Simulation summary

crystal	space group	theory	result
C8H7N3O3	Cc	r²SCAN+rVV10 shifted to the HSE06 gap	refractive index at 589 nm (along b) 1.98; refractive index at 589 nm (nearly perpendicular to the bc plane) 2.00; refractive index at 589 nm (at 3° from c) 2.40
RaCa2Y6O12	P-6	r²SCAN shifted to the HSE06 gap	refractive index at 589 nm (across c) 1.95; refractive index at 589 nm (along c) 1.98
KCe2N3	P63/mmc	r²SCAN shifted to the HSE06 gap	refractive index at 589 nm (across c) 3.12; refractive index at 589 nm (along c) 2.67
MnCl2F	C2/m	r²SCAN+U shifted to the HSE06 gap	refractive index at 589 nm (at 37° from a) 2.12; refractive index at 589 nm (at 26° from c) 2.85; refractive index at 589 nm (along b) 3.85
AuGa2Cl8	C2/m	r²SCAN+rVV10 shifted to the HSE06 gap	refractive index at 589 nm (at 33° from c) 1.78; refractive index at 589 nm (along b) 1.84; refractive index at 589 nm (at 34° from a) 2.02
C12H9CoO4	C2/c	r²SCAN+rVV10 shifted to the HSE06 gap	refractive index at 589 nm (at 15° from c) 1.81; refractive index at 589 nm (at 19° from a) 1.85; refractive index at 589 nm (along b) 1.97
Sr3Fe2O5	Cmmm	r²SCAN+U shifted to the HSE06 gap	refractive index at 589 nm (along a) 2.13; refractive index at 589 nm (along b) 2.11; refractive index at 589 nm (along c) 2.49
C16H20ClNO2	P-1	r²SCAN+rVV10 shifted to the HSE06 gap	refractive index at 589 nm (at 42° from c) 1.60; refractive index at 589 nm (at 29° from b) 1.77; refractive index at 589 nm (at 36° from a) 1.84